compound  symmetry  case  method  result
ordered In0.875Al0.125As  F-43m  interstitial S (S_i)  the study of a defect (r2SCAN+rVV10, against HSE06's band edges)  ΔHf of the defect at EF = E_VBM + Eg/2 in its most favorable growth limit 2.04 eV; energy to form the interstitial from its elemental reservoir at a mid-gap Fermi level 0.75 eV
HfMnSi2  Pbam  (110) slab  r2SCAN meta-GGA  surface energy 1.9 J/m2
Sc3Sb2Se  P-3m1  (01-12) slab  RPBE  Ead of H using RPBE 0.43 eV; Ead of N using RPBE 0.42 eV; ΔE_H* − ΔE_N* (RPBE) 0.01 eV
Zr4NbNi4P4  I4/m  -  r2SCAN meta-GGA  rigidity modulus 101 GPa; Young's modulus E 258 GPa